Calculated properties

At the r2SCAN ΔSCF level, Sn on Hf's site next to Ti on Hf's site in monoclinic HfO2 in P21/c (charge 0, atom: Ti with 7 O at 1.90 to 2.31 Å, part of the defect) (remark: such values missed their lab check, which had only other elements) shows a Ti 2p core-level shift with respect to Ti_Hf in the 0 charge state of -0.03 eV, an initial-state contribution to the Ti 2p core-level shift relative to substitutional Ti on the Hf site in charge state 0 of -0.03 eV and a final-state contribution to the Ti 2p core-level shift relative to Ti on the Hf site in charge state 0 of 0.00 eV.

According to LAK ΔSCF on r2SCAN geometries, a Ti atom (bonded to 1 C at 2.23 Å, 1 N at 2.23 Å, 3 Al at 2.68 to 2.94 Å and 1 Hf at 3.20 Å; bonded to the added N; in the electrode's outer plane) at N on O's site (1.7 Å into the monoclinic HfO2(001) from the electrode's outer plane) in a stack of m-HfO2(001) between two Ti3AlC(001) contacts (remark: atoms' shifts narrowly missed their lab check; one small model of the interface; atoms move off their sites; the stack's own moments are left out) has a defect-induced shift in the Ti 2p binding energy of the same atom of -0.10 eV.